r2SCAN+D3(BJ) gives a Ga_Zn center in CaRhZn (C2/m, No. 12) (1 in 12) a N(E) within ~0.4 eV of EF of 0.512 states/eV per atom.
HSE06 predicts that lithium tetracyanoborate (P-43m, No. 215) has a computed max. energy gap near EF of 8.031 eV and a computed energy gap between occupied and unoccupied states of 8.031 eV.
rMS-RPBEl gives W substituting for Mo in A15 Mo3Pt (Pm-3n) (1 in 24) a N(E) within ~0.4 eV of EF of 0.996 states/eV per atom.
Stillinger-Weber (force field) gives ordered Cd0.25Hg0.25Zn0.5Te0.5Se0.5 (Pm, No. 6) a bulk modulus B of 57 GPa.
r2SCAN+SOC predicts that In substituting for Si (next to 4 Mo, 6 Si and 2 W) in W2TiMoSi4 (Pmm2) (1 in 16) has a N(E) within ~0.4 eV of EF of 0.474 states/eV per atom.
HSE06 predicts that an Ag_i⁰ center in AgAuS2 (C2/m, No. 12) (36-atom cell) has a computed max. energy gap near EF of 0.486 eV and a computed energy gap between occupied and unoccupied states of 0.000 eV.
PBEsol predicts that a neutral Ir-on-U antisite in U2IrC2 (I4/mmm) (25-atom cell) has a N(E) within ~0.4 eV of EF of 1.470 states/eV per atom, a spin polarization ratio near the Fermi energy of 29.11 %, a net spin magnetic moment per cell of 5.495 Bohr magnetons and a largest on-site spin moment of 0.573 Bohr magnetons.
MGGAC predicts that the (11-20) face of CsGaBiH (P3m1, No. 156) (9.1 Å film) has a computed bandgap energy of 1.67 eV.
PET-OMat-S (machine-learned potential) predicts that a Mn_Ir⁰ center in VMnIrNi (Pmmm, No. 47) (32-atom cell, from the pure elements) has an energy of formation of 1.07 eV.
PET-OMat-S (machine-learned potential) gives Hf substituting for Ti in A15 Ti3Ir (Pm-3n) (1 in 24) a substitutional energy of 0.28 eV.
HSE06 predicts that a V_Se⁰ center (4-fold site) in Tl2Cu2HfSe4 (C2/m, No. 12) (27-atom cell, from the pure elements) (remark: doubtful: it includes the strain energy of another functional's geometry) has an energy of formation of 2.56 eV.
vdW-DF2 gives Ba4ZnO (Cmcm) a N(E) within ~0.4 eV of EF of 0.735 states/eV per atom.
rMS-RPBEl predicts that La3Co2Ga3 (C2/m) has a N(E) within ~0.2 eV of EF of 0.555 states/eV per atom.
PBEsol gives the (10-10) face of Ga6SbAs5 (P31m, No. 157) (12.1 Å film) a surface formation energy of 0.59 J m⁻².
r²SCAN gives the (110) face of Ag4Cu (I4/m, No. 87) (13.4 Å film) a ⟨dNN⟩ of 2.753 Å, a film thickness measured between the outermost atomic centers of 12.30 Å and a closest atom–atom distance of 2.696 Å.
r2SCAN+rVV10 gives a V_Mn⁰ center in Mn2GeI6 (P-31m, No. 162) (27-atom cell, from the pure elements) (remark: not the ground state) an energy of formation of 3.01 eV.
PBEsol+DMFT gives the (100) face of TmFe2Si2 (I4/mmm, No. 139) (3.9 Å film) a highest long-lived on-site d-electron moment in the paramagnetic (PM) phase of 1.137 Bohr magnetons, a largest instantaneous d-shell magnetic moment of 2.004 Bohr magnetons and a quasi-particle mass in units of the bare band mass of 2.603.
r2SCAN+D3(BJ) gives ordered Ge0.5Sn0.25Si0.25O2 (P-1, No. 2) (remark: doubtful: it includes the strain energy of another functional's geometry) an alloy formation enthalpy from the P21/c parent compounds GeSiO4 and GeSnO4 of 36.82 meV/atom.
HSE06 predicts that the (100) face of Ag2GeSSe2 (Cmc21, No. 36) (12.1 Å film) has an electron affinity of 4.27 eV.
BEEF-vdW gives VFeRh14 (P4/mmm, No. 123) a N(E) within ~0.4 eV of EF of 1.209 states/eV per atom, a spin polarization ratio near the Fermi energy of 3.46 % and a largest on-site spin moment of 2.888 Bohr magnetons.
BLYP predicts that the (010) face of InGa4AlSb6 (Cm, No. 8) (19.6 Å film) has an electron affinity of 3.74 eV.
GAM gives full-Heusler MnCo2Si a N(E) within ~0.4 eV of EF of 0.419 states/eV per atom, a spin polarization ratio near the Fermi energy of 42.35 % and a largest on-site spin moment of 3.182 Bohr magnetons. Experimentally, it has an ordered moment of 3.57 μB (Heusler, for Mn).
r2SCAN+D3(BJ) predicts that Sc10Sn3Sb3 (P31m, No. 157) has a N(E) within ~0.4 eV of EF of 0.739 states/eV per atom.
HSE06 gives Pd3Au3Ag (P63/m, No. 176) (remark: doubtful: the average over energy may be far from the value at the Fermi level itself, and can even change the other way) a N(E) within ~0.4 eV of EF of 0.305 states/eV per atom.